Calculated properties

| Formula | Space group | Case | measured | Method | Remark | Result |
|---|---|---|---|---|---|---|
| (0 1 0) Ca3Au surface | Pnma | film thickness 9.7 Å | - | PBEsol | - | E_vac − EF 2.70 eV |
| MnCoCuAl | P4mm | - | - | SevenNet-l3i5 (machine-learned potential) | not the ground state | bulk elastic modulus 133 GPa |
| 8H-ZnS | - | neutral S vacancy (V_S) (site 1 of 4), in the sulfur-rich limit, using a cell of 48 atoms | - | r²SCAN | - | formation energy 4.03 eV |
| (0 0 1) AlN surface | Fm-3m | film thickness 4.0 Å | AlN (P63mc): ionisation energy = 9.5 eV (air-exposed epitaxial film, unchanged after sputter and anneal, synchrotron ARUPS) | rVV10 | - | IP 5.04 eV |
| NaBi | P4/mmm | - | - | PBEsol | - | mean density of states in a window of roughly ±0.2 eV centred on EF 0.358 states/eV per atom; average vF 10.59 10⁵ m/s |
| CdZnSn2O6 | R3 | - | - | PBEsol | - | V/N 12.2 A^3/atom |
| (0 1 0) Ga2AsN surface | Cm | film thickness 10.7 Å | - | HSE06@PBE | - | IP 5.72 eV |
| TiCu | - | (11-20)-cut slab, approximately 8 Å thick, with Al on the outermost Ti sites | - | PBEsol | - | E_vac − EF 4.38 eV |
| Li2TaNbO6 | R3 | - | - | PBE | - | G_Hill 70.18 GPa; isotropic Young's modulus in the Voigt–Reuss–Hill (VRH) scheme 174.4 GPa; LiNbO3–LiTaO3 mixing energy (R3c endmembers as reference) 2.444 meV per atom; Poisson's ratio (Voigt–Reuss–Hill average) 0.243; polycrystalline P-wave velocity 5.928 km/s; isotropic aggregate VS 3.455 km/s |
| CaMg3O8 | R-3 | Na substituting for Mg, 1 in 12 | - | LDA | - | substitution energy 3.77 eV |
| NiCuSi | F-43m | - | - | PBEsol | - | unit cell dimension a 5.370 Å |
| zinc-blende SiGe | F-43m | - | - | PBEsol | - | unit cell dimension a 5.538 Å; density 3.939 g/cm3; mean nearest-neighbour distance 2.398 Å; minimum pair distance r_min (H atoms omitted) 2.398 Å |
| (0 0 1) KMnS2 surface | C2/c | film thickness 7.3 Å | - | PBE | - | E_vac − EF 4.51 eV |
| Ag | Fm-3m | - | - | r²SCAN | doubtful | mean density of states in a window of roughly ±0.2 eV centred on EF 0.264 states/eV per atom |
| BiSbSe3 | Pnma | - | - | MACE-MPA-0 (machine-learned potential) | - | formation energy per atom -0.33 eV per atom |
| Al3Ga3Sb2As4 | P3m1 | - | - | r2SCAN+D3(BJ) | doubtful: it includes the strain energy of another functional's geometry | formation energy per atom -0.38 eV per atom |
| GaIn2AsSb2 | P3m1 | neutral In vacancy (next to 3 As and 1 Sb), 24-atom cell, from the pure elements | - | LDA | doubtful: it includes the strain energy of another functional's geometry | formation energy 3.28 eV |
| Ni2GeSi | Pmn21 | - | - | PBE | - | unit cell dimension a 3.394 Å; b-axis length 5.327 Å; unit-cell parameter c 5.739 Å; density 6.981 g/cm3; mean nearest-neighbour distance 2.322 Å; shortest interatomic distance 2.280 Å |
| (1 1 0) Ta2W2TiC5 surface | I4/mmm | film thickness 8.8 Å | - | r²SCAN | - | mean density of states in a window of roughly ±0.2 eV centred on EF 0.422 states/eV per atom |
| (1 0 0) InAlN2 surface | Pna21 | film thickness 11.5 Å | - | PBE+D3(BJ) | - | IP 5.11 eV |
| GaAlP2 | Pmc21 | - | - | PBEsol | - | unit cell dimension a 3.851 Å; b-axis length 6.659 Å; unit-cell parameter c 6.332 Å; density 3.245 g/cm3; mean nearest-neighbour distance 2.358 Å; shortest interatomic distance 2.355 Å |
| (1 1 0) WGe2 surface | I4/mmm | film thickness 9.4 Å | - | LDA | - | E_vac − EF 4.66 eV |
| CoPtNi | Imm2 | - | - | PBEsol | - | V/N 12.1 A^3/atom |
| TiIrO4 | - | (100)-cut slab, ~10 Å slab cut parallel to the {110} planes of the tetragonal parent structure | - | PBEsol | - | E_vac − EF 5.93 eV |
| InAlO3 | P63/mmc | neutral In vacancy (V_In), 30-atom host supercell | - | PBEsol | - | computed largest energy gap near the Fermi level 2.389 eV; computed E_gap (HOMO-LUMO) 0.000 eV |
| TlInS2 | I222 | - | - | r²SCAN | doubtful | me* 0.38 m₀ |
| (11-20) delta-WN surface | P-6m2 | film thickness 5.7 Å | - | PBEsol | doubtful | mean density of states in a window of roughly ±0.2 eV centred on EF 0.337 states/eV per atom |
| Hf3ZrO8 | P-42m | - | - | SevenNet-l3i5 (machine-learned potential) | - | formation energy per atom -3.45 eV per atom |
| ZnSnBr6 | R3 | sheet, 3 layers | - | PBE+D3(BJ) | doubtful | IP 7.07 eV |
| PdPtGe | P1 | neutral Pt vacancy (V_Pt) (site 1 of 3), 27-atom host supercell | - | PBE | - | mean density of states in a window of roughly ±0.4 eV centred on EF 0.247 states/eV per atom |
| Sn2GeSi | R3m | - | - | optB86b-vdW | doubtful: it includes the strain energy of another functional's geometry | formation energy per atom 0.09 eV per atom |
| ReRuB4 | P-6m2 | neutral Re vacancy, 24-atom cell | - | PBEsol | - | mean density of states in a window of roughly ±0.4 eV centred on EF 0.311 states/eV per atom |